Computed values

orthorhombic Au<sub>2</sub>Cs<sub>3</sub>Cl in Immm, no. 71; MACE-MPA-0+D3(BJ) (machine-learned potential); B<sub>0</sub> 12 GPa
cubic BiSnCu in F-43m, no. 216; GAM; G<sub>H</sub> 13.80 GPa; VRH-averaged elastic modulus E 37.64 GPa; second-order elastic constant C<sub>11</sub> 78.09 GPa; second-order elastic constant C<sub>12</sub> 30.02 GPa; second-order elastic constant C<sub>44</sub> 9.35 GPa; Poisson's ratio (Hill) 0.364
tetragonal K<sub>2</sub>PBr<sub>5</sub> in I4mm, no. 107, on the lattice of K2PCl5; DFT (PBEsol); calculated smallest valence-to-conduction band gap at the same k-point 2.365 eV
tetragonal Al<sub>2</sub>PtMo in P4/mmm, no. 123, -3% biaxial strain in the (001) plane; HSEsol+SOC (remark: without LO-TO splitting); highest phonon wavenumber at q = 0 (without LO–TO splitting) 378 cm⁻¹